DFT results

compound; symmetry; system; theory; remark; result
SiO2(101) surface (α-cristobalite) bearing 4.9 OH/nm² as single silanols; -; "reaction O-VCl3* + H2O → O-VCl2(OH)* + HCl (co-reactant's ligand exchange; following O-H* + VCl4 → O-VCl3* + HCl; the grafted V is bonded to one O and one OH of the surface), 1.63 nm² simulation cell"; HSE06-D3(BJ)//r2SCAN+rVV10 with a ωB97M-V cluster correction; r2SCAN+rVV10 missed its lab check on barriers; "transition-state energy relative to the adsorbed state 0.88 eV; E_TS − E(separated reactants) -0.15 eV; reverse activation barrier measured from the adsorbed final state 0.17 eV; overall reaction barrier, maximum energy rise from any state to a subsequent state, including product desorption 1.14 eV"
amorphous gallium zinc oxide with an atomic Ga:Zn ratio of 1:2; -; "Zn atom (bonded to 4 O; to 5 O without the defect; 2.33 Å from the defect) at an O vacancy (charge +2; the missing O was bonded to 1 Ga and 3 Zn; nearest metals Zn at 2.3 Å, Zn at 2.8 Å, Zn at 3.3 Å, Zn at 3.3 Å and Zn at 3.6 Å)"; LAK on r2SCAN geometries; "such values missed their lab check; a learned potential made the glass; includes a lasting rearrangement of the glass"; QCC C_Q for Zn-67 34.0 MHz
reaction Ru(EtCp)(dmpd)* → Ru(dmpd)* + (EtCp)* on Ru(0001) precovered with 7.5 CO per nm²; -; 1.59 nm² cell, dmpd: 2,4-dimethylpentadienyl; harmonic transition-state theory on RPBE//rev-vdW-DF2; "a lower path may have been missed; any barrier to entering the layer is left out; the saddle is mainly another motion than the bond's breaking; may be too fast, as any rise to the separated fragments isn't counted"; log10 of the reactive sticking probability at 300 °C, assuming no blocking by the layer -29.6
AlN; F-43m; mode I cleavage on (111), fracture surfaces ending in Al and N layers respectively, originally 1.89 Å apart; r2SCAN meta-GGA; -; "decohesion energy without relaxation at a separation of 1.4 Å beyond the equilibrium interplanar spacing 6.307 J m-2; decohesion energy without relaxation at a separation of 1.9 Å beyond the equilibrium interplanar spacing 7.480 J m-2; decohesion energy without relaxation at a separation of 2.6 Å beyond the equilibrium interplanar spacing 8.026 J m-2; decohesion energy without relaxation at a separation of 3.6 Å beyond the equilibrium interplanar spacing 8.183 J m-2"
hydroxylated wurtzite ZnO(0001) surface with 5.6 OH per nm² in bridge sites; -; Al atom (bonded to 3 Cl, and to 2 O of the surface) of intact adsorbed AlCl3, surface coverage 0.92 nm⁻²; PBEsol ΔSCF on r2SCAN+rVV10 geometries; "its lab check passed, but had no case like this; the slab has an unscreened polarization field; partly dissociated, with a bond stretched by over 18%; the slab's own field lowers the top's lines by roughly 0.2 eV against the substrate's; its calibration, in a metal, may not carry over; at best metastable, as a reacted form is lower; a bond of the surface opens"; Al 2p3/2 BE (vs. E_vac of the adsorbate-free surface, one-point calibration to experiment) 77.64 eV
tetragonal PbTiO3; -; As replacing O, Wyckoff site 1b, coordination number 1 with Ti ligands, mean distance 1.76 Å, optimal growth conditions for this dopant, elemental-referenced chemical potentials -0.01 eV (As) and -2.51 eV (O); r2SCAN with HSE06 band edges; "an unsure finite-size correction; not checked against measurements"; "formation energy (charge +7, Fermi level at VBM) -3.63 eV; formation energy (charge +6, Fermi level at VBM) -2.36 eV"
homogeneous gas-phase protolytic reaction between Sn(CH3)F3 and HF producing SnF4 and CH4; -; -; PW6B95-D3(BJ)//ωB97X-D3(BJ); the same calculation in ωB97M-V missed its lab check on activation energies; enthalpy of activation at 298 K (singlet pathway, from separated reactants) 120.5 kJ mol⁻¹
Mg on Ga's site near the interface of amorphous Al2O3 on β-Ga2O3(-201); -; 2.2 Å into β-Ga2O3 from interface 1; HSE06 hybrid DFT; "one site in one model; this method missed its lab check"; E(0/-1) − E_V(β-Ga2O3) 0.87 eV
alpha-TeO2; P41212; Se replacing O; r2SCAN meta-GGA; -; "selenium Bader net charge at a total defect charge of +4 1.16 e; selenium Bader net charge at a total defect charge of +2 0.22 e; selenium Bader net charge at a total defect charge of 0 -0.53 e; selenium Bader net charge at a total defect charge of -2 -0.56 e"
rearranged form of bare β-Ga2O3(010), then modified (O replaced by 2 F: 0.7 per nm²); -; recoil ejection of GaF from the surface, collective outward surface-normal recoil of 16.23 eV on GaF with its co-shared ligands, 3 Ga-O and 1 F-Ga substrate bonds, Ga 0.53 Å below the highest atom, 1.37 nm² cell, 0 K, one trajectory; r2SCAN molecular dynamics; -; "outward z-displacement of GaF at time 9.01 fs 0.520 angstrom; outward z-displacement of GaF at time 19.04 fs 1.05 angstrom; outward z-displacement of GaF at time 29.08 fs 1.51 angstrom; outward z-displacement of GaF at time 41.99 fs 2.03 angstrom; outward z-displacement of GaF at time 55.82 fs 2.52 angstrom; outward z-displacement of GaF at time 71.67 fs 3.03 angstrom"
TiSi; Pnma; diffusion of interstitial Sn, cell edges ordered b < c < a; r2SCAN meta-GGA; not checked against measurements; "diffusion barrier along [100] 2.35 eV; activation energy for migration in three dimensions 3.05 eV; formation energy of the highest transition state for Sn migration, referenced to bulk Sn 8.15 eV; ΔE (true interstitial − most stable form, on a host atom's site) 2.51 eV; migration barrier for purely interstitial diffusion, without occupying a host lattice site 0.63 eV"
amorphous oxide with a metal composition of In:Ga:Zn = 2:3:1; -; "Ga atom (bonded to 5 O; 3.56 Å from the defect) at an O vacancy holding two H (charge +2; as one H on metal and a hydroxyl; the missing O was bonded to 1 In, 2 Ga and 1 Zn; nearest metals Ga at 1.8 Å, Ga at 2.3 Å, In at 2.4 Å, Zn at 2.8 Å and Ga at 3.4 Å)"; r2SCAN meta-GGA; "such values missed their lab check; a learned potential made the glass"; "⁷¹Ga quadrupolar coupling constant C_Q 12.8 MHz; EFG tensor asymmetry 0.59"